Heusler AlFe₂V by PBE (remark: without LO-TO splitting) -> highest phonon wavenumber at q = 0 (without LO–TO splitting) 375 1/cm